{"formula": "Ca₂Pd₃Sb", "sg": "P6₃/mmc", "case": "(101̄0) face, film 9.7 angstroms in thickness", "xc": "r2SCAN meta-GGA", "mean distance to the nearest neighbour [Å]": 2.805, "distance between the film's outermost nuclei [Å]": 8.240, "shortest distance between two atoms [Å]": 2.632}
{"formula": "AgNCO", "sg": "P2₁/m", "xc": "rev-vdW-DF2", "remark": "doubtful: it relaxed to a cell whose proportions differ from the given one's by over 8%", "theoretical widest gap near the Fermi level [eV]": 2.044, "theoretical gap between filled and empty levels [eV]": 2.044}